According to harmonic transition-state theory on optB88-vdW//rev-vdW-DF2, the reaction cyclo[CCCH2CH2CCHCHCH2]* → cyclo[CCCH2CHCCHCHCH2]* + H* on Rh(211) (remark: the same calculation in rev-vdW-DF2 missed its lab check on barriers) has a log₁₀ of the forward rate constant kf (s⁻¹) at 200 °C of 6.9, a log₁₀ of the forward rate constant kf (s⁻¹) at 300 °C of 8.0, a log₁₀ of the forward rate constant kf (s⁻¹) at 400 °C of 8.8 and a log10 of the site-normalized backward rate constant in s⁻¹ at unit coverages, 300 °C of 6.1.
According to HSE06, N at an interstitial site (N(i)) in InGaZnO4 (P2/m) (with its cations ordered, net spin 2 μB at charge +1 and 1 μB at charge 0, in a metastable form at charge +1) (remark: one charge is never the lowest (negative U)) has a mass-weighted lattice relaxation ΔQ between the +1 and 0 charge states of 3.23 amu^½ Å and a largest shift in atomic position between the relaxed +1 and 0 charge states of 0.18 Å.